{"formula": "Cu2NbO4F", "sg": "Pnnm", "xc": "r2SCAN", "density [g/cm³]": 5.05, "energy above competing phases [meV/atom]": 105, "cohesive energy [eV/atom]": 5.14}
{"formula": "GeTcO4", "sg": "Cmmm", "xc": "r2SCAN", "largest atomic moment [μB]": 1.60, "magnetisation [T]": 0.00, "lead of parallel spins over the best other order [meV per magnetic atom]": -144}
{"formula": "V6InSn (210) surface", "sg": "Pm-3", "xc": "r2SCAN", "surface energy [J/m²]": 2.0}
{"formula": "La5YGe4", "sg": "C2/m", "xc": "r2SCAN", "remark": "the magnetic order is undecided", "largest atomic moment [μB]": 0.11, "magnetisation [T]": 0.00, "size of the spin polarisation at Fermi level [%]": 0.00, "lead of parallel spins over the best other order [meV per magnetic atom]": 0.0}